Fe₂Cu₁₀Sb₄S₁₃ (I4̄2m, #121) by HSE06 hybrid DFT → theoretical smallest direct band-gap energy Eg,dir 1.49 eV
ScYCSe (P3̄m1, #164) by HSE06 hybrid DFT → theoretical smallest direct band-gap energy Eg,dir 1.06 eV, theoretical E_gap with SO coupling 0.17 eV, theoretical direct gap Eg,dir with spin-orbit coupling included 1.05 eV
GdFeO3-type TiSmO₃ by HSE06 hybrid DFT (remark: 4f levels left out) → theoretical smallest direct band-gap energy Eg,dir 2.03 eV
weberite-type NbGd₃O₇ (Cmcm, #63) by HSE06 hybrid DFT → theoretical smallest direct band-gap energy Eg,dir 4.55 eV
SmUO4 (R-3m) by HSE06 hybrid DFT (remark: 4f levels left out) → theoretical smallest direct band-gap energy Eg,dir 2.89 eV
Ba3LuRu2O9 (P63/mmc) by HSE06 hybrid DFT → theoretical smallest direct band-gap energy Eg,dir 1.66 eV
Re₂EuO₈ (P3̄m1, #164) by HSE06 hybrid DFT → theoretical smallest direct band-gap energy Eg,dir 1.08 eV
MgAsS₂Br (C2/m, #12) by HSE06 hybrid DFT → theoretical smallest direct band-gap energy Eg,dir 2.14 eV, theoretical E_gap with SO coupling 2.12 eV
C₄H₆HgN₈S₂ (P2₁/c, #14) by r2SCAN+rVV10 → theoretical smallest direct band-gap energy Eg,dir 2.94 eV, theoretical E_gap with SO coupling 2.93 eV
K₃FeC₆N₆ (P2₁/c, #14) by r2SCAN meta-GGA → theoretical smallest direct band-gap energy Eg,dir 1.00 eV
K2LaCeTe4 (P2/m) by HSE06 hybrid DFT → theoretical smallest direct band-gap energy Eg,dir 2.21 eV
AuO₂F (C222₁, #20) by HSE06 hybrid DFT → theoretical smallest direct band-gap energy Eg,dir 2.25 eV, theoretical E_gap with SO coupling 1.82 eV, theoretical direct gap Eg,dir with spin-orbit coupling included 2.17 eV
PtP₂S₆ (C2, #5) by GW (G0W0 from r2SCAN) → theoretical smallest direct band-gap energy Eg,dir 2.24 eV, VBM quasiparticle weight Z 0.74, quasiparticle renormalization factor Z at the CBM 0.75, theoretical E_gap with SO coupling 1.97 eV, theoretical direct gap Eg,dir with spin-orbit coupling included 2.25 eV
Co₂NaRb₃Cl₈ (P3̄m1, #164) by HSE06 hybrid DFT → theoretical smallest direct band-gap energy Eg,dir 4.62 eV
OsNa₃K₂O₆ (C2/m, #12) by HSE06 hybrid DFT → theoretical smallest direct band-gap energy Eg,dir 1.51 eV
Sc₄Au₃AcO₁₂ (Im3̄, #204) by HSE06 hybrid DFT → theoretical smallest direct band-gap energy Eg,dir 3.52 eV, theoretical E_gap with SO coupling 3.35 eV, theoretical direct gap Eg,dir with spin-orbit coupling included 3.53 eV
Zn₂SrRb₃F₉ (P3̄m1, #164) by HSE06 hybrid DFT → theoretical smallest direct band-gap energy Eg,dir 7.08 eV, theoretical E_gap with SO coupling 7.07 eV
Sr2BiBr (R-3m) by r2SCAN+rVV10 → theoretical smallest direct band-gap energy Eg,dir 0.94 eV, theoretical E_gap with SO coupling 0.47 eV
MnRbICl₆ (Cm, #8) by HSE06 hybrid DFT → theoretical smallest direct band-gap energy Eg,dir 1.25 eV, theoretical E_gap with SO coupling 1.15 eV
MgZn2As2 (P-3m1) by GW (G0W0 from r2SCAN) → theoretical smallest direct band-gap energy Eg,dir 1.70 eV, VBM quasiparticle weight Z 0.78, quasiparticle renormalization factor Z at the CBM 0.79, theoretical E_gap with SO coupling 0.79 eV, theoretical direct gap Eg,dir with spin-orbit coupling included 1.61 eV
MnMgCs₂H₆ (P3̄m1, #164) by HSE06 hybrid DFT → theoretical smallest direct band-gap energy Eg,dir 2.59 eV
C₁₂H₂₆N₆O₈ (P1̄, #2) by HSE06 hybrid DFT → theoretical smallest direct band-gap energy Eg,dir 6.63 eV, theoretical E_gap with SO coupling 6.58 eV
MnCe₂BaS₅ (I4/mcm, #140) by HSE06 hybrid DFT → theoretical smallest direct band-gap energy Eg,dir 2.21 eV
Ce₂CaTe₄ (I4̄2d, #122) by r2SCAN+rVV10 → theoretical smallest direct band-gap energy Eg,dir 0.98 eV, theoretical E_gap with SO coupling 0.90 eV
Nb₃SI₃Br₃Cl (P3m1, #156) by HSE06 hybrid DFT → theoretical smallest direct band-gap energy Eg,dir 1.51 eV, theoretical E_gap with SO coupling 1.35 eV, theoretical direct gap Eg,dir with spin-orbit coupling included 1.35 eV
BeFeSi (I4mm, #107) by HSE06 hybrid DFT → theoretical smallest direct band-gap energy Eg,dir 2.10 eV, theoretical E_gap with SO coupling 1.52 eV
C2H4ONF (P-1) by r2SCAN+rVV10 → theoretical smallest direct band-gap energy Eg,dir 5.33 eV
MnFe₃Sb₂P₆O₂₄ (P1, #1) by HSE06 hybrid DFT → theoretical smallest direct band-gap energy Eg,dir 3.46 eV, theoretical E_gap with SO coupling 3.42 eV
C12H12F4O8Zn (P-1) by r2SCAN+rVV10 → theoretical smallest direct band-gap energy Eg,dir 3.44 eV
norbergite (Mg₃SiO₄F₂) by r2SCAN meta-GGA → theoretical smallest direct band-gap energy Eg,dir 6.12 eV
LiPH₂Se₂ (C2/m, #12) by HSE06 hybrid DFT → theoretical smallest direct band-gap energy Eg,dir 2.46 eV, theoretical E_gap with SO coupling 2.46 eV
InBaNaTe₃ (P2₁/m, #11) by r2SCAN+rVV10 → theoretical smallest direct band-gap energy Eg,dir 1.21 eV, theoretical E_gap with SO coupling 1.00 eV